Simulation summary

In2AuLiTe4 [I-4], temperature: 300 by Boltzmann equation in PET-MAD, on a structure that the potential relaxed and DFT didn't → mean frequency-normalised phonon linewidth at 300 K from MLIP-based Boltzmann transport 27.41 %
KAsS2 [C2/c], temperature: 300 by Boltzmann equation in PET-MAD, on a structure that the potential relaxed and DFT didn't → mean frequency-normalised phonon linewidth at 300 K from MLIP-based Boltzmann transport 9.72 %
ScLiO2 [I41/amd], temperature: 300 by Boltzmann equation in PET-MAD, on a structure that the potential relaxed and DFT didn't → mean frequency-normalised phonon linewidth at 300 K from MLIP-based Boltzmann transport 11.56 %
CdPbCs2S4 [C2/c], temperature: 300 by Boltzmann equation in PET-MAD, on a structure that the potential relaxed and DFT didn't → mean frequency-normalised phonon linewidth at 300 K from MLIP-based Boltzmann transport 8.78 %
triclinic VFeO4, temperature: 300 by Boltzmann equation in PET-OMat, on a structure that the potential relaxed and DFT didn't → mean frequency-normalised phonon linewidth at 300 K from MLIP-based Boltzmann transport 2.19 %, MLIP-BTE fraction of phonon thermal conductivity arising from intermode tunneling at 300 K 13.37 %, MLIP-BTE ratio of four-phonon to total scattering for heat-conducting modes at T = 300 K 9.6 %, mean free path above which phonons carry half of the heat at 300 K (Boltzmann transport, machine-learned potential) 34.5 nm
Mo4ZrZn2N8 [P2/m], temperature: 300 by Boltzmann equation in PET-MAD, on a structure that the potential relaxed and DFT didn't → mean frequency-normalised phonon linewidth at 300 K from MLIP-based Boltzmann transport 0.76 %, MLIP-BTE fraction of phonon thermal conductivity arising from intermode tunneling at 300 K 2.06 %, MLIP-BTE ratio of four-phonon to total scattering for heat-conducting modes at T = 300 K 8.9 %, mean free path above which phonons carry half of the heat at 300 K (Boltzmann transport, machine-learned potential) 20.3 nm
TiPbRb4O6 [C2/m], temperature: 300 by Boltzmann equation in PET-MAD, on a structure that the potential relaxed and DFT didn't → mean frequency-normalised phonon linewidth at 300 K from MLIP-based Boltzmann transport 8.17 %
CuLiSe [F-43m], temperature: 300 by Boltzmann equation in PET-MAD, on a structure that the potential relaxed and DFT didn't → mean frequency-normalised phonon linewidth at 300 K from MLIP-based Boltzmann transport 4.10 %
Cs4CuCdSnAs [P21/m], temperature: 300 by Boltzmann equation in PET-MAD, on a structure that the potential relaxed and DFT didn't → mean frequency-normalised phonon linewidth at 300 K from MLIP-based Boltzmann transport 8.52 %
VTaO4 [I41md], temperature: 300 by Boltzmann equation in PET-OMat, on a structure that the potential relaxed and DFT didn't → mean frequency-normalised phonon linewidth at 300 K from MLIP-based Boltzmann transport 1.92 %, MLIP-BTE fraction of phonon thermal conductivity arising from intermode tunneling at 300 K 5.25 %, MLIP-BTE ratio of four-phonon to total scattering for heat-conducting modes at T = 300 K 5.2 %, mean free path above which phonons carry half of the heat at 300 K (Boltzmann transport, machine-learned potential) 33.7 nm
Sr3TeO6 [R3], temperature: 300 by Boltzmann equation in PET-MAD, on a structure that the potential relaxed and DFT didn't → mean frequency-normalised phonon linewidth at 300 K from MLIP-based Boltzmann transport 10.07 %
VBe2YN4 [I-42m], temperature: 300 by Boltzmann equation in PET-MAD, on a structure that the potential relaxed and DFT didn't → mean frequency-normalised phonon linewidth at 300 K from MLIP-based Boltzmann transport 9.86 %